Computed values

| Crystal | Space group | System | Functional | Remark | Result |
|---|---|---|---|---|---|
| trigonal Ba₂MgSn₆ | P-3m1 | - | MACE-MPA-0 (machine-learned potential) | - | bulk modulus 36 GPa |
| orthorhombic W₉SnPt₁₇ | Imm2 | - | rMS-RPBEl | - | density of states within about 0.4 eV of the Fermi level 0.540 states/eV per atom |
| orthorhombic Ca₂RhPdSn₄ | Amm2 | neutral Ca-on-Rh antisite (Ca_Rh), 32-atom host supercell, chemical potentials taken from the elemental phases | GGA-PBEsol | - | formation energy 2.09 eV |
| SnGeBi4Te8 | P2/m | sheet, 1 layer | r²SCAN | doubtful: it includes the strain energy of another functional's geometry | formation energy -0.21 eV/atom |
| cubic Nb₃Ga₂C | P4₁32 | - | SCAN+rVV10 | doubtful: it includes the strain energy of another functional's geometry | formation energy -0.55 eV/atom |
| tetragonal KMnCl₃ | I4/mcm | Br replacing Cl (Br_Cl) (2-fold site), 1 in every 24 substituted | GGA-PBEsol | - | calculated widest gap near the Fermi level 2.244 eV; calculated gap between filled and empty levels 2.244 eV |
| Mg2Zn3Se2Te3 | R3m | - | MACE-MPA-0+D3(BJ) (machine-learned potential) | - | bulk modulus 49 GPa |
| orthorhombic YZrZn | Cmcm | - | r2SCAN-L | - | density of states within about 0.4 eV of the Fermi level 0.842 states/eV per atom |
| Zn8Se4TeS3 | R3m | - | r²SCAN | - | volume 22.2 Å³/atom |
| (001) monoclinic Ca₂LaSbO₆ surface | P2₁/c | 12.3-Å-thick slab | r²SCAN | doubtful: the cells may differ in a second way, such as a distortion that only some of them made, so their differences needn't come from the stated change | ionization potential 4.44 eV |
| (100) tetragonal LaPd₆Te₂ surface | I4mm | 4.1-Å-thick slab | HSE | - | work function 4.00 eV |
| tetragonal Nb₄O₅ | P4₂/nmc | W replacing Nb (W_Nb), 1 in every 16 substituted | HSE | - | density of states within about 0.4 eV of the Fermi level 0.149 states/eV per atom |